| formula | case | theory | remark | transition-state energy relative to the separated reactants [eV] | activation energy from the adsorbed state [eV] | change in transition-state energy due to the inhibitor (inhibited − uninhibited, most favorable site on each) [eV] |
|---|---|---|---|---|---|---|
| a-SiO₂ with an OH site density of 4.1 sites/nm² | reaction O-H* + RuO4 → O-RuO3(OH)* at a full inhibitor layer of butylphosphonic acid (bound by BuPO3H2 + OH* → PC4H10O3* + H2O; 3.4 per nm²), less one molecule per cell,, 1.45 nm² supercell | optB88-vdW//r2SCAN+rVV10 | not checked against measurements; an unconfirmed saddle; one patch of a glass that a learned potential made; the slab has a lower form | 0.65 | 1.43 | 0.11 |